First-principles data

| crystal | case | theory | remark | result |
|---|---|---|---|---|
| amorphous 4:1:1 indium-gallium-zinc oxide | In atom (bonded to 6 O; 3.72 Å from the defect) at an O vacancy holding one H (charge -1; as H on metal; the missing O was bonded to 2 In, 1 Ga and 1 Zn; nearest metals Zn at 1.8 Å, In at 1.8 Å, Zn at 2.5 Å, In at 2.7 Å and In at 3.5 Å) | LAK on r2SCAN geometries | such values missed their lab check, which had only other elements; a learned potential made the glass; it may ionize in a larger cell; metals trap two of the electrons, and in HSE06 such forms are almost never as stable as charge +1 | ¹¹⁵In quadrupolar coupling constant C_Q 157 MHz |
| the aqueous cleavage of the Si-C bond of Si(OH)3-CH2SiH3 (a cluster model of SiC or SiCO) by water | no further explicit waters, etchant at 1 mol/L, direct path with no adduct | ωB97M-V/C-PCM//B3LYP-D4 | this method missed its lab check | relative Gibbs energy of the pre-reactive complex (25 °C, separated reactants as zero) 9.6 kJ mol⁻¹; Gibbs energy of the transition state relative to the separated reactants (Si-O forms, Si-C breaks and H transfer, 25 °C) 205.7 kJ/mol; Gibbs free energy of the product complex relative to the separated reactants at 25 °C -67.1 kJ mol⁻¹ |
| α-cristobalite SiO2(101) with 4.9 Q³ silanols/nm² | N atom (in Cl2H2NSi; bonded to 2 H and Si; accepting an H bond from O, donating an H bond to O) of the adsorbed product of the step O-SiCl3* + NH3 → O-SiCl2(NH2)* + HCl (earlier: SiCl4 binds at O-H and loses Cl as HCl), surface coverage 0.61 nm⁻² | r2SCAN+rVV10 | the product may have lower forms | distance from N to its nearest bonded H neighbour 1.01 Å; d_max(N–H) 1.02 Å; bond distance R(N–Si) 1.71 Å; H···A contact length of the accepted hydrogen bond (D = O) 1.84 Å; H···O distance as donor D in D–H···O 2.17 Å; vertical offset Δz from the highest non-H atom of the pre-adsorption surface 1.5 Å |
| the aqueous cleavage of the Ge-O bond of Ge(OH)2F-OGe(OH)3 (a cluster model of GeO2) by HCl | 3 further explicit waters, etchant at 1 mol/L, its parts already together, associative path | ωB97M-V/C-PCM//B3LYP-D4 | this method missed its lab check | effective activation Gibbs energy at 25 °C (maximum rise above the lowest preceding minimum, reactants included) 23.4 kJ mol⁻¹; log10(k_Eyring/s⁻¹) per bond at 25 °C with 1 mol/L pre-associated etchant 8.7 |
| a-InZnO (In:Zn = 5:1) | metal with a share of the trapped electrons at an O vacancy (charge 0) | DFT (r2SCAN) | such values missed their lab check, which had only other elements; a learned potential made the glass; most sites may ionize in a larger cell; some sites aren't minima in HSE06; some sites include a lasting rearrangement of the glass | unsigned ¹¹⁵In QCC (C_Q), avg. of the 4 sites with In–O CN of 5 234 MHz |
| substitutional Mo at the Zr site 4.6 Å below the Si-terminated ZrSi2(021) surface | axes c < a < b | r2SCAN+rVV10 on rescaled rev-vdW-DF2 geometries | the same calculation in rev-vdW-DF2 missed its lab check on pure metals | substitution energy E_sub (Mo on the Zr site, elemental solid reference states) 2.00 eV |
| AlN(10-10) (clean surface) | C atom (bonded to 3 H and In, and to Al of the surface; one of 2 alike) of intact adsorbed InMe3, surface coverage 1.08 nm⁻² | r2SCAN ΔSCF on r2SCAN+rVV10 geometries | its lab check passed, but had no case like this; partly dissociated, with a bond stretched by over 18%; at best metastable, as a reacted form is lower | E_B(C 1s) (adsorbate-free surface E_vac = 0, calibrated to one experimental line) 288.63 eV |
| Ga(CH3)3 + SiH3N(CH3)2 → Ga(N(CH3)2)(CH3)2 + SiH3CH3 (ligand exchange, gas phase) | - | transition-state theory with Eckart tunneling on ωB97M-V//ωB97X-D3(BJ) | not checked against measurements | log₁₀[k_∞(100 °C)/(cm³ molec⁻¹ s⁻¹)] -24.1; log₁₀[k_∞(200 °C)/(cm³ molec⁻¹ s⁻¹)] -22.4; log₁₀[k_∞(300 °C)/(cm³ molec⁻¹ s⁻¹)] -21.3; log₁₀[k_∞(400 °C)/(cm³ molec⁻¹ s⁻¹)] -20.4 |
| the reaction CH3NCH* → CH3N* + CH* on N/Ti-terminated TiN(100) | - | r2SCAN+rVV10//rev-vdW-DF2 | the same calculation in rev-vdW-DF2 missed its lab check | transition-state energy relative to the adsorbed reactant 1.68 eV |
| fifth transition state in the aqueous cleavage of the Si-N bond of Si(NH2)2F-NHSiH3 (a cluster model of silicon nitride) by NH3 | 3 further explicit waters, etchant at 1 mol/L, associative path; at this point: H transfer | ωB97M-V/SMD//B3LYP-D4 | - | Wiberg bond order (WBO) of the silicon–nitrogen bond to the leaving group 0.42; IAO partial charge of the central Si 1.76 e; IAO charge q(N) of the leaving atom -0.93 e |
| Si-Ge bond breaking by F⁻(aq) in SiGe modeled as a SiF3-GeH3 cluster | extra explicit waters: 3, etchant: 1 M, mechanism: associative | ωB97M-V/C-PCM//B3LYP-D4 | this method missed its lab check; the change with temperature is unreliable; ωB97M-V's barriers for Ge and SiGe are far above those from measured etch rates | base-10 logarithm of the per-bond Eyring rate in s⁻¹ at 80 °C and an etchant concentration of 1 mol L⁻¹ 4.8 |
| a shorted capacitor of tetragonal (P4mm) BaTiO3 (001) between Ir(001) electrodes | 16 cation planes thick, ending in TiO2 below and BaO above, fcc Ir strained to fit the film, abrupt single-domain model, polarized toward the top interface | r2SCAN+rVV10 | not checked against measurements | ratio of the out-of-plane polarization in the middle of the film to that of the bulk 113 % |